Al₂InN₃ in Cc, no. 9 / GGA-PBEsol / hole mass (harmonic mean over directions) 0.708 m_e
InS, sheet / GGA-PBE / hole mass (harmonic mean over directions) 0.572 m_e / mean in-plane Young's modulus of the sheet 26.64 N/m